Calculated properties

Task: estimate the harmonic transition-state theory on optB88-vdW//rev-vdW-DF2 result for the reaction SiF3I* → SiF3* + I* on Ru/Si-terminated CsCl-type RuSi(110) (remark: the same calculation in rev-vdW-DF2 missed its lab check on barriers).
Answer: log10 of the forward rate constant in s⁻¹ (200 °C) 9.5, log10 of the forward rate constant in s⁻¹ (300 °C) 10.0, log10 of the forward rate constant in s⁻¹ (400 °C) 10.4, log10 of the backward rate constant in s⁻¹ (300 °C, per site at unit coverages) -2.7 and log10 of the reaction probability per collision from the gas (300 °C) -1.7

Q: What does harmonic transition-state theory on RPBE//rev-vdW-DF2 give for the elementary step RhCl(CO)2* → Rh(CO)2* + Cl* on CO-covered Rh(111) with 7.9 preadsorbed CO per nm² (surface cell area 1.01 nm²) (remark: an adsorbed state may be short-lived; the barrier may be too high, as the path starts above the reactants' lowest state; the layer rearranges into a higher form than its reference, and a lower one may exist; may be too fast, as any rise to the separated fragments isn't counted)?
A: The log10 of the forward rate constant in s⁻¹ (200 °C) is 11.3, the log10 of the forward rate constant in s⁻¹ (300 °C) is 11.7 and the log10 of the forward rate constant in s⁻¹ (400 °C) is 11.9.

Task: estimate the harmonic transition-state theory on optB88-vdW//rev-vdW-DF2 result for the (CH3)3CNH2* + O* → CH3C(CH2)(CH3)NH2* + OH* step on the (0001) surface of Ru (remark: the same calculation in rev-vdW-DF2 missed its lab check on barriers).
Answer: log10 of the forward rate constant in s⁻¹ (200 °C, per site at unit coverages) -2.7, log10 of the forward rate constant in s⁻¹ (300 °C, per site at unit coverages) -0.1, log10 of the forward rate constant in s⁻¹ (400 °C, per site at unit coverages) 1.8 and log10 of the backward rate constant in s⁻¹ (300 °C, per site at unit coverages) 4.8

Task: estimate the harmonic transition-state theory on RPBE//rev-vdW-DF2 result for the reaction SiClOH* → SiOH* + Cl* on Si-terminated Mo5Si3(110).
Answer: log10 of the forward rate constant in s⁻¹ (200 °C) 3.1, log10 of the forward rate constant in s⁻¹ (300 °C) 4.8, log10 of the forward rate constant in s⁻¹ (400 °C) 5.9 and log10 of the backward rate constant in s⁻¹ (300 °C, per site at unit coverages) 3.5